Calculated properties

Calculations on F interstitial at the (0001) I2 stacking fault in Re (P6_3/mmc) with r2SCAN (remark: not checked against measurements) yield a segregation energy (on the lowest site in the fault, negative if bound) of -0.895 eV.
With BEEF-vdW on rescaled rev-vdW-DF2 geometries, we obtain for a single In_N substitutional defect in the first atomic layer of TiN(100) (optimized geometry has In off its nominal site) (remark: the same calculation in rev-vdW-DF2 missed its lab check on pure metals; run without spin, though it may be magnetic; reference state: run without spin, though it may be magnetic) a segregation energy (from the like site 4.3 Å deep, negative if this site is favored) of -8.31 eV.
With r2SCAN, we obtain for substitutional Cu on the Zn site at the (111) intrinsic stacking fault in ZnS (F-43m) (q = -1) (remark: not checked against measurements) a segregation energy (on the site nearest the fault plane, negative if bound, from the side of the polar fault on which the guest's energy is lower) of 0.036 eV and a segregation energy (on the lowest site near the fault, negative if bound, from the side of the polar fault on which the guest's energy is lower) of 0.000 eV.
Calculations on Ir substituting for one Ni atom at a depth of 1.4 Å in Al-terminated NiAl(100) with BEEF-vdW on rescaled rev-vdW-DF2 geometries (remark: the same calculation in rev-vdW-DF2 missed its lab check on pure metals) yield a segregation energy (from the like site 4.3 Å deep, negative if this site is favored) of -0.14 eV.
Calculations on He occupying an interstitial site at a (4,2)-type single Shockley fault lying in the (0001) plane of SiC (P6_3mc) (6H, Zhdanov sequence towards the Si face, q = 0) with r2SCAN (remark: not checked against measurements) yield a segregation energy (on the lowest site near the fault's middle, negative if bound) of 0.000 eV.